r2SCAN molecular dynamics run on HfO2, struck Hf lattice atom, m-phase (baddeleyite), a < b < c, β = 99°, 7 oxygen neighbours, supercell of 192 atoms at 0 K, launched along [-0.66 0.46 -1], 10° from pointing at a bonded neighbour, closest approach of the path line 0.4 Å to the O atom 2.2 Å ahead (remark: not checked against measurements) finished: stored energy E_stored of the relaxed displacement damage from a primary knock-on atom of 61.6 eV = 12.94 eV
r2SCAN run on Sb2Te3, struck Sb lattice atom, tetradymite, 6 × Te coordination, 140-atom box at 0 K, r2SCAN+rVV10 equilibrium lattice, recoil about 3° off [10-10] and 42° off a bond, impact parameter 2.1 Å to the Te atom 2.4 Å downstream, one 9.95 eV trajectory (remark: not checked against measurements) finished: E_stored (relaxed defect configuration) = 1.12 eV
PBEsol on r2SCAN geometries run on MoS2, struck S lattice atom, 2H polytype, bonded to 3 Mo, 150-atom supercell at 0 K, r2SCAN+rVV10 lattice, recoil along [-0.11 -0.89 1 -0.55], 104° off a bond direction, passing 1.1 Å from the S atom 4.7 Å ahead, single trajectory at 14.3 eV recoil (remark: not checked against measurements) finished: E_stored (relaxed defect configuration) = 6.13 eV
PBEsol on r2SCAN geometries run on AlF3, struck Al lattice atom, α-AlF3, coordination 6 (F), 176-atom cell at 0 K, knock-on direction ≈3° from [0001] and 52° from the nearest bonded neighbour, miss distance 1.4 Å to the F atom 1.1 Å ahead, single run with 9.09 eV recoil energy (remark: not checked against measurements) finished: E_stored (relaxed defect configuration) = 5.07 eV
r2SCAN run on InGaZnO4, struck O lattice atom, layered, Ga/Zn-ordered, axes b < a < c, PKA bonded to 2 Ga and 2 Zn, 182-atom supercell, 0 K, recoil along [-0.03 -1 -0.16], 44° from the closest bond direction, impact parameter 0.7 Å to the Ga atom 3.9 Å ahead, single trajectory, recoil energy 17.2 eV (remark: not checked against measurements) finished: E_stored (relaxed defect configuration) = 6.19 eV
r2SCAN run on GaP (F-43m), recoiling P atom, bonded to 4 Ga, 144-atom cell at 0 K, kicked about 3° off [100], 52° from pointing at a bonded neighbour, on a line that passes 1.8 Å from the Ga atom 4.2 Å ahead, one trajectory after a recoil of 13.1 eV (remark: not checked against measurements) finished: E_stored (relaxed defect configuration) = 7.65 eV